Computed values

Formula  Symmetry  Theory  Remark  net spin moment [μB per atom]
DyAgTl2  I4/mmm  r2SCAN meta-GGA  4f moments left out  0.00
CsBiO2  C2/c  r2SCAN meta-GGA  -  0.00
olivine-type Mg2SnS4  -  r2SCAN meta-GGA  -  0.00
Y3SbO7  Cmcm  r2SCAN meta-GGA  -  0.00
Pb2TmSbO6  C2/c  r2SCANh  4f moments left out  0.00
Tl3BiTe  P2_1/m  r2SCAN meta-GGA  -  0.00
CaZnTeS  P3m1  r2SCAN meta-GGA  -  0.00
TaRhSn  F-43m  r2SCAN meta-GGA  -  0.00
InSe2  C2/m  r2SCAN+rVV10  -  0.00
BaMg4Tl2  P4_2/mnm  r2SCAN meta-GGA  -  0.00
HfZr5C5  Cm  r2SCAN meta-GGA  -  0.00
SrCa4O5  I4/m  r2SCAN meta-GGA  -  0.00
Cr3Si-type Mo3Pt  -  r2SCAN meta-GGA  -  0.00
LaAuO  P4/nmm  r2SCAN meta-GGA  -  0.00
wurtzite gallium arsenide  P6_3mc  r2SCAN+rVV10  -  0.00
Ruddlesden-Popper barium orthostannate  -  r2SCAN+rVV10  -  0.00
Hf5Si3  P6_3/mcm  r2SCAN meta-GGA  -  0.00
La3MgO  Pm-3m  r2SCAN meta-GGA  -  0.00
Pd2Se3  Pbcn  r2SCAN+rVV10  -  0.00
Al6IrO12  R-3  r2SCAN meta-GGA  -  0.00
MgCd  Pm-3m  r2SCAN+rVV10  -  0.00
CuSi  Immm  r2SCAN meta-GGA  -  0.00
Y4Ti3SnO14  R-3m  r2SCAN meta-GGA  -  0.00
CTAS (Ca3Al3TaSi2O14)  P321  HSE06 hybrid DFT  -  0.00
B2S2O9  C2  HSE06+D3  -  0.00
Y3Ag4Sn4  Immm  r2SCAN meta-GGA  -  0.00
CdAsP  Pna2_1  r2SCAN+rVV10  -  0.00
Al6Ge5  R-3c  r2SCAN meta-GGA  -  0.00
ScTe5  P2_1/c  r2SCAN meta-GGA  -  0.00
pseudowollastonite-type strontium germanate  -  r2SCAN meta-GGA  -  0.00
calcium tellurate (CaTeO4)  Pbcn  r2SCANh  -  0.00
CaCu4P2  P4_2/mnm  r2SCAN meta-GGA  -  0.00